Computed values

| Formula | Symmetry | System | Theory | Remark | Result |
|---|---|---|---|---|---|
| Mn2AuCuN | P4/mmm | - | r2SCAN | - | heat of formation -0.36 eV/atom |
| Cd2LaPt | Cmcm | - | PET-MAD-S 1.6 (machine-learned potential) | - | compression modulus 71 GPa |
| Y<sub>5</sub>ScIr<sub>3</sub>Pd<sub>3</sub> | #44 | - | HISS | - | density of states within about 0.4 eV of the Fermi energy 0.382 states/eV per atom |
| C<sub>4</sub>H<sub>5</sub>NO<sub>4</sub>S | #2 | -1% biaxial strain in the (100) plane | r2SCAN+D3(BJ) | doubtful | reciprocal of the direction-averaged inverse hole effective mass 6.785 m₀ |